Simulation summary

FeB-type YNi [Pnma], r2SCAN structure, axes b < c < a; r2SCAN with spin–orbit coupling + Boltzmann transport with a constant mean free path (remark: the same calculation in r2SCAN missed its lab check; a component's sign depends on the scattering that is assumed; so anisotropic that a polycrystal's value can lie far from the mean); ordinary weak-field Hall coefficient at 295 K (negative if electron-like) (field along a) -0.454 ×10⁻¹⁰ m³/C; ordinary weak-field Hall coefficient at 295 K (negative if electron-like) (field along b) -0.844 ×10⁻¹⁰ m³/C; ordinary weak-field Hall coefficient at 295 K (negative if electron-like) (field along c) 1.56 ×10⁻¹⁰ m³/C; ordinary weak-field Hall coefficient at 295 K (negative if electron-like) (averaged over directions) 0.087 ×10⁻¹⁰ m³/C
michenerite (BiPdTe), r2SCAN structure; r2SCAN with spin–orbit coupling + Boltzmann transport with a constant mean free path (remark: the same calculation in r2SCAN missed its lab check; without dispersion, so weakly bound layers or chains may lie too far apart; the mean Hall coefficient's sign depends on the scattering that is assumed); ordinary weak-field Hall coefficient at 295 K (negative if electron-like) 1.75 ×10⁻¹⁰ m³/C
Ti2Sn3 [Cmce], r2SCAN structure, axes a < c < b; HSE06 + Boltzmann transport with a constant mean free path (remark: the same calculation in r2SCAN missed its lab check; the mean Hall coefficient's sign depends on the scattering that is assumed; so anisotropic that a polycrystal's value can lie far from the mean); ordinary weak-field Hall coefficient at 295 K (negative if electron-like) (field along a) 9.12 ×10⁻¹⁰ m³/C; ordinary weak-field Hall coefficient at 295 K (negative if electron-like) (field along b) 5.31 ×10⁻¹⁰ m³/C; ordinary weak-field Hall coefficient at 295 K (negative if electron-like) (field along c) -1.65 ×10⁻¹⁰ m³/C; ordinary weak-field Hall coefficient at 295 K (negative if electron-like) (averaged over directions) 4.26 ×10⁻¹⁰ m³/C
SrZn5 [P6/mmm], r2SCAN structure; PBEsol + Boltzmann transport with a constant mean free path (remark: the same calculation in r2SCAN missed its lab check); ordinary weak-field Hall coefficient at 295 K (negative if electron-like) (field along a) 1.60 ×10⁻¹⁰ m³/C; ordinary weak-field Hall coefficient at 295 K (negative if electron-like) (field along c) 0.025 ×10⁻¹⁰ m³/C; ordinary weak-field Hall coefficient at 295 K (negative if electron-like) (averaged over directions) 1.08 ×10⁻¹⁰ m³/C
Ni11Zr9 [I4/m], r2SCAN structure; r2SCAN + Boltzmann transport with a constant mean free path (remark: this method missed its lab check; the bands' parts of the mean Hall coefficient nearly cancel, so unequal scattering could change even its sign); ordinary weak-field Hall coefficient at 295 K (negative if electron-like) (field along a) 3.81 ×10⁻¹⁰ m³/C; ordinary weak-field Hall coefficient at 295 K (negative if electron-like) (field along c) 7.32 ×10⁻¹⁰ m³/C; ordinary weak-field Hall coefficient at 295 K (negative if electron-like) (averaged over directions) 4.98 ×10⁻¹⁰ m³/C
hafnium tritelluride (HfTe3) [P21/m], r2SCAN structure, axes b < a < c; HSE06 + Boltzmann transport with a constant relaxation time (remark: the same calculation in r2SCAN missed its lab check on Hall coefficients for a constant mean free path; without dispersion, so weakly bound layers or chains may lie too far apart; so anisotropic that a polycrystal's value can lie far from the mean; numerically unsure, as it hardly conducts in one direction); ordinary weak-field Hall coefficient at 295 K (negative if electron-like) (averaged over directions) -15.6 ×10⁻¹⁰ m³/C
D019 Ir3W [P63/mmc], r2SCAN structure; r2SCAN + Boltzmann transport with a constant relaxation time (remark: this method missed its lab check on Hall coefficients for a constant mean free path; a component's sign depends on the scattering that is assumed); ordinary weak-field Hall coefficient at 295 K (negative if electron-like) (field along a) 1.30 ×10⁻¹⁰ m³/C; ordinary weak-field Hall coefficient at 295 K (negative if electron-like) (field along c) 5.13 ×10⁻¹⁰ m³/C; ordinary weak-field Hall coefficient at 295 K (negative if electron-like) (averaged over directions) 2.58 ×10⁻¹⁰ m³/C
GaPtZr [P-62c], r2SCAN structure; LAK + Boltzmann transport with a constant mean free path (remark: the same calculation in r2SCAN missed its lab check; so anisotropic that a polycrystal's value can lie far from the mean); ordinary weak-field Hall coefficient at 295 K (negative if electron-like) (field along a) -8.70 ×10⁻¹⁰ m³/C; ordinary weak-field Hall coefficient at 295 K (negative if electron-like) (field along c) -15.5 ×10⁻¹⁰ m³/C; ordinary weak-field Hall coefficient at 295 K (negative if electron-like) (averaged over directions) -11.0 ×10⁻¹⁰ m³/C
BBaPd4 [Pnma], r2SCAN structure, axes b < a < c; r2SCAN with spin–orbit coupling + Boltzmann transport with a constant mean free path (remark: the same calculation in r2SCAN missed its lab check; the mean Hall coefficient's sign depends on the scattering that is assumed; so anisotropic that a polycrystal's value can lie far from the mean); ordinary weak-field Hall coefficient at 295 K (negative if electron-like) (field along a) 14.5 ×10⁻¹⁰ m³/C; ordinary weak-field Hall coefficient at 295 K (negative if electron-like) (field along b) -4.23 ×10⁻¹⁰ m³/C; ordinary weak-field Hall coefficient at 295 K (negative if electron-like) (field along c) -8.71 ×10⁻¹⁰ m³/C; ordinary weak-field Hall coefficient at 295 K (negative if electron-like) (averaged over directions) 0.503 ×10⁻¹⁰ m³/C
As2Cu2Sr [I4/mmm], r2SCAN structure; PBEsol + Boltzmann transport with a constant relaxation time (remark: the same calculation in r2SCAN missed its lab check on Hall coefficients for a constant mean free path); ordinary weak-field Hall coefficient at 295 K (negative if electron-like) (field along a) 5.59 ×10⁻¹⁰ m³/C; ordinary weak-field Hall coefficient at 295 K (negative if electron-like) (field along c) 1.85 ×10⁻¹⁰ m³/C; ordinary weak-field Hall coefficient at 295 K (negative if electron-like) (averaged over directions) 4.34 ×10⁻¹⁰ m³/C
CaGe2Rh2 [I4/mmm], r2SCAN structure; LAK + Boltzmann transport with a constant mean free path (remark: the same calculation in r2SCAN missed its lab check; the mean Hall coefficient's sign depends on the scattering that is assumed); ordinary weak-field Hall coefficient at 295 K (negative if electron-like) (field along a) 2.41 ×10⁻¹⁰ m³/C; ordinary weak-field Hall coefficient at 295 K (negative if electron-like) (field along c) -3.54 ×10⁻¹⁰ m³/C; ordinary weak-field Hall coefficient at 295 K (negative if electron-like) (averaged over directions) 0.431 ×10⁻¹⁰ m³/C
AgGeLi2 [R-3m], r2SCAN structure; HSE06 + Boltzmann transport with a constant relaxation time (remark: the same calculation in r2SCAN missed its lab check on Hall coefficients for a constant mean free path; so anisotropic that a polycrystal's value can lie far from the mean); ordinary weak-field Hall coefficient at 295 K (negative if electron-like) (field along a) 0.823 ×10⁻¹⁰ m³/C; ordinary weak-field Hall coefficient at 295 K (negative if electron-like) (field along c) 4.30 ×10⁻¹⁰ m³/C; ordinary weak-field Hall coefficient at 295 K (negative if electron-like) (averaged over directions) 1.98 ×10⁻¹⁰ m³/C
Cu2Mo3Se4 [P-1], r2SCAN structure, axes a < b < c; PBEsol + Boltzmann transport with a constant relaxation time (remark: the same calculation in r2SCAN missed its lab check on Hall coefficients for a constant mean free path; the mean Hall coefficient's sign depends on the scattering that is assumed; so anisotropic that a polycrystal's value can lie far from the mean); ordinary weak-field Hall coefficient at 295 K (negative if electron-like) (averaged over directions) -10.5 ×10⁻¹⁰ m³/C
B3C2Nb4 [Cmcm], r2SCAN structure, axes c < a < b; PBEsol + Boltzmann transport with a constant relaxation time (remark: the same calculation in r2SCAN missed its lab check on Hall coefficients for a constant mean free path; so anisotropic that a polycrystal's value can lie far from the mean); ordinary weak-field Hall coefficient at 295 K (negative if electron-like) (field along a) -2.76 ×10⁻¹⁰ m³/C; ordinary weak-field Hall coefficient at 295 K (negative if electron-like) (field along b) -6.05 ×10⁻¹⁰ m³/C; ordinary weak-field Hall coefficient at 295 K (negative if electron-like) (field along c) -2.46 ×10⁻¹⁰ m³/C; ordinary weak-field Hall coefficient at 295 K (negative if electron-like) (averaged over directions) -3.76 ×10⁻¹⁰ m³/C
Ba3Ge2N2 [P21/m], r2SCAN structure, axes b < a < c; HSE06 + Boltzmann transport with a constant mean free path (remark: the same calculation in r2SCAN missed its lab check; without dispersion, so weakly bound layers or chains may lie too far apart; a component's sign depends on the scattering that is assumed; so anisotropic that a polycrystal's value can lie far from the mean; numerically unsure, as it hardly conducts in one direction); ordinary weak-field Hall coefficient at 295 K (negative if electron-like) (averaged over directions) -4.36 ×10⁻¹⁰ m³/C
Sr4Bi3 [I-43d], r2SCAN structure; LAK + Boltzmann transport with a constant relaxation time (remark: the same calculation in r2SCAN missed its lab check on Hall coefficients for a constant mean free path; without dispersion, so weakly bound layers or chains may lie too far apart); ordinary weak-field Hall coefficient at 295 K (negative if electron-like) 39.2 ×10⁻¹⁰ m³/C